La3C2O2 in No. 139 by r²SCAN+rVV10 => density 6.39 g/cm³, decomposition energy ΔEd (compound minus competing phases) 22 meV atom⁻¹, cohesion energy 6.76 eV per atom, density of states at the Fermi level 0.21 per eV per atom
Pt3In/Re/Os(0001) at +1.3% strain, 250 °C by RPBE harmonic vibrations => ν(M–CO) of atop CO 429 1/cm, C–O stretch frequency of on-top CO 2038 1/cm
Ba2Pt in No. 58 by GGA-PBE => formation energy from the elements -0.66 eV per atom
WC-type ZrSe in No. 187 by r2SCAN meta-GGA => magnetization M 0.00 μ_B/atom
Y6MoO12 in No. 148 by r2SCAN meta-GGA => cell volume per atom 13.5 A^3/atom
Pd3ThSe4 in No. 223 by r²SCAN+rVV10 => calculated electronic band gap 0.00 eV
BiAl3O6 in No. 147 by r²SCAN+D4 => density 5.62 g/cm³, decomposition energy ΔEd (compound minus competing phases) 73 meV atom⁻¹
BaAuP in No. 194, (10-12)-oriented surface by r²SCAN+rVV10 => work function φ 2.90 eV
TiCoAs in No. 62 by r2SCAN meta-GGA => density 7.57 g/cm³, decomposition energy ΔEd (compound minus competing phases) 95 meV atom⁻¹, cohesion energy 4.86 eV per atom, density of states at the Fermi level 0.19 per eV per atom
Sc2Au3 in No. 139 by r2SCAN meta-GGA => formation energy from the elements -0.86 eV per atom
lithium aluminum nitride in No. 206, hydrogen interstitial defect (H_i) by the study of a defect (r²SCAN, against HSE06's band edges) => E_f(H_i⁺, EF = E_VBM) -0.63 eV, energy of formation of the defect with the Fermi energy at the gap centre, in the growth limit that favours it 1.45 eV
CuH in P63mc by r2SCAN meta-GGA => formation energy from the elements 0.12 eV per atom [experiment: formation enthalpy 5.1 kcal/mol (298 K)]